Task: estimate the DFT-r2SCAN result for a neutral W antisite on the Ta site (W(Ta)) in TaW2Mo4 (I4mm) (35-atom cell, from the pure elements).
Answer: formation energy 0.47 eV